Computed values

| Crystal | Space group | Case | Method | Result |
|---|---|---|---|---|
| monoclinic intermetallic BaSr4Ca8 | C2/m | (100) facet, t_film = 18.9 Å | HSE06 hybrid DFT | work function 2.71 eV |
| hexagonal intermetallic ZrCu2Sn | P6_3/mmc | neutral copper-on-tin antisite (CuSn), 32-atom host supercell, chemical potentials taken from the elemental phases | MACE-MPA-0 (machine-learned potential) | defect formation enthalpy ΔHf 0.55 eV |
| Rb2ZrCl4Br2 | I4/m | (101) surface, 6.0 Å film | HSE06 hybrid DFT | ionisation energy 7.68 eV |
| orthorhombic Ag2CaTeSe4 | Imma | - | SG4 | near-Fermi-level density of states (DOS, window half-width ≈ 0.4 eV) 0.431 states/eV per atom |